Formula & Symmetry & Case & Functional & Result \\
\hline
B2 LuZn & - & - & WC & density of states within about 0.2 eV of the Fermi energy 0.880 states/eV per atom; avg. Fermi velocity vF 3.765 10⁵ m/s; ħω_p (directional average) 4.774 eV; direction-averaged ρλ 10.06 10⁻¹⁶ Ω m² \\
rhombohedral ZnVN2 & R-3m, #166 & on the lattice of MgVN2 & HSE06 & density of states within about 0.2 eV of the Fermi energy 0.470 states/eV per atom; avg. Fermi velocity vF 3.864 10⁵ m/s \\
rhombohedral Sc2AsSe & R-3m, #166 & - & LAK & density of states within about 0.2 eV of the Fermi energy 0.428 states/eV per atom; avg. Fermi velocity vF 5.402 10⁵ m/s \\
tetragonal TiMoPd & P4/nmm, #129 & on the lattice of VMoPd & SCAN & density of states within about 0.2 eV of the Fermi energy 0.605 states/eV per atom \\